Simulation summary

SrCrF4 (I4/mcm), neutral Cr-on-Sr antisite, 24-atom cell, from the pure elements; PBEsol; formation enthalpy: 6.70 eV
Pb₂GeBr₆ (P3̄1m, #162), Pb_Br×, 27-atom cell, chemical potentials of the pure elements; r2SCAN+rVV10 (remark: doubtful); formation enthalpy: 3.14 eV